| crystal | symmetry | system | theory | remark | result |
|---|---|---|---|---|---|
| BaSn2O5 | Cmce | - | HSE06 | - | heat of formation -1.9 eV per atom |
| Na6LaSb3 | R-3m | temperature: 900, bands: hse06, carriers: electrons, doping: 19 | AMSET without the carriers' screening of phonons (r2SCAN's bands fitted to HSE06's, with spin-orbit coupling) | - | AMSET-calculated electron mobility μe at 900 K 7 cm²/(V s); AMSET electron mobility along the second-best axis at 900 K 9 cm²/(V s); polar optical phonon (POP) fraction of intrinsic electron scattering at 900 K 97 %; intrinsic electron–polar-phonon scattering rate at 900 K 409.7 per ps; AMSET-calculated mobility at 900 K for an electron concentration of 10¹⁹ cm⁻³ 6 cm²/(V s); electron conductivity σn at 900 K (10¹⁹ electrons/cm³, AMSET) 10 S/cm |
| FeCoNi2 | P42/mmc | (112) surface | r²SCAN | - | surface energy per unit area 2.4 J/m² |
| (SF3)(BF4) (trifluorosulfonium tetrafluoroborate) | P-3 | (10-12)-oriented surface | r2SCAN+rVV10 | perhaps lowered by a distortion | surface energy per unit area 0.1 J/m² |